Simulation summary

Within DFT (r2SCAN), Ge1 K2 Pd3 (space group R-3m, No. 166) is found to have a V/N of 19.8 A^3/atom. N2 Zn3 (space group Pmma, No. 51) (no spin) was studied in DFT (r2SCAN), where its E_f equals 0.01 eV/atom. As measured, N2 Zn3 (cubic, Ia-3) has a formation enthalpy of -23 kJ/mol, or -0.0477 eV/atom.